Within r2SCAN ΔSCF, an Al atom (bonded to 4 O at 1.83 to 1.92 Å and 1 W at 3.22 Å; 2.0 Å from the defect's centre; 2.8 Å into the amorphous Al2O3 from the electrode's outer plane) at an O vacancy (1.4 Å outside the electrode's outer plane) in a stack of W(110)–amorphous Al₂O₃–W(110) junction with O added at an areal density of 6.2 nm⁻² (remark: atoms' shifts narrowly missed their lab check; one small model of the interface; the stack has a lower, rebuilt form; the oxide's binding energies are probably too high) is found to have a core-level Al 2p binding energy (from the Fermi level, calibrated to one measured line) of 74.54 eV.